When Ge3 Si4 Sn3 [Imm2] (uniaxial strain ε = -0.75% along [010]) is calculated with SevenNet-0 (machine-learned potential), the energy relative to the unstrained cell is 0.210 meV/atom and the uniaxial stress, positive in tension is -0.372 GPa.

When cubic WO3 (under biaxial strain of -1% in the (110) plane) is calculated with LDA, the energy relative to the unstrained cell is 4.016 meV/atom and the mean in-plane stress, positive in tension is -4.891 GPa.

We ran PBE on an isolated sheet of Bi1 Cl3 (in-plane uniaxial ε = +1.6%, ⊥ shortest lattice translation) and found that its energy relative to the unstrained cell is 0.067 meV/atom and its uniaxial stress, positive in tension is 0.125 N/m.

When Nb4VC2N3 [Cm] (-3% biaxial strain in the (001) plane) is calculated with PET-OMat-S (machine-learned potential), the energy relative to the unstrained cell is 33.54 meV/atom and the mean in-plane stress, positive in tension is -17.00 GPa.

We ran CHGNet 0.3.0 (machine-learned potential) on Ge1 Si1 Ti1 [F222] (+3% [100] uniaxial strain, lateral dimensions fixed) and found that its energy relative to the unstrained cell is 7.530 meV/atom and its uniaxial stress, positive in tension is 5.722 GPa.

We ran LDA on Al1 O4 Sc1 Zn1 [R3m] (under biaxial strain of +0.75% in the (0001) plane) and found that its energy relative to the unstrained cell is 1.080 meV/atom and its mean in-plane stress, positive in tension is 2.417 GPa.

When Mg1 O2 Zn1 [P3m1] (uniaxial strain ε = +1.5% along [0001]) is calculated with PET-MAD-S 1.6 (machine-learned potential), the energy relative to the unstrained cell is 1.021 meV/atom and the uniaxial stress, positive in tension is 1.858 GPa.

When P2 Ru1 Zn1 [R3m] (under biaxial strain of +1.6% in the (0001) plane) is calculated with PET-OMat-S (machine-learned potential), the energy relative to the unstrained cell is 3.394 meV/atom and the mean in-plane stress, positive in tension is 1.884 GPa.

When Co1 O2 Pt1 [R-3m] (uniaxial strain ε = -4.5% along [11-20]) is calculated with r2SCAN (remark: doubtful), the energy relative to the unstrained cell is 21.95 meV/atom.

When In4 S3 Se3 [P2/m] (under biaxial strain of -1.5% in the (001) plane) is calculated with r2SCAN+D3(BJ), the energy relative to the unstrained cell is 4.813 meV/atom and the mean in-plane stress, positive in tension is -2.160 GPa.

We ran EAM (force field) on Al5 Cu1 [P-3m1] (uniaxial strain ε = -3% along [0001]) and found that its energy relative to the unstrained cell is 3.609 meV/atom and its uniaxial stress, positive in tension is -2.413 GPa.

When an isolated sheet of Br1 Hf1 N1 (under an in-plane biaxial strain of +1%) is calculated with PET-OMat-S+D3(BJ) (machine-learned potential), the energy relative to the unstrained cell is 2.703 meV/atom and the mean in-plane stress, positive in tension is 1.761 N/m.